Simulation summary

tantalum carbide [Fm-3m], migration of the bromine interstitial, in its equilibrium configuration Br kicks out a host C atom and occupies its site by PBEsol + harmonic transition-state theory on rescaled r2SCAN geometries and vibrations (remark: not checked against measurements; the small cell strains the interstitial, raising its energy; the small cell strains the saddle, raising its energy; a lower path may have been missed; most of the impurity would be trapped at vacancies, so a measured diffusivity would be lower) → log10 of the diffusion coefficient in m²/s at 100 °C -66.5, log10 of the diffusion coefficient in m²/s at 400 °C -40.2, log10 of the diffusion coefficient in m²/s at 800 °C -28.0, effective activation energy of diffusivity, −k_B d(ln D)/d(1/T), at 400 °C 4.37 eV, base-10 logarithm of the Arrhenius prefactor for diffusion in m²/s at 400 °C -7.5
a single Sn adatom on Si(111), with one Cl on each top Si atom by r2SCAN+rVV10 (remark: the adatom is metastable, as it's lower once it enters or rearranges the surface) → shortest adatom–Cl bond length at the global-minimum site 2.80 Å, vertical distance above the outermost atom of the clean surface, at the minimum-energy site 0.71 Å, absolute value of the Hirshfeld-projected spin moment on the adatom, most stable site 0.00 μB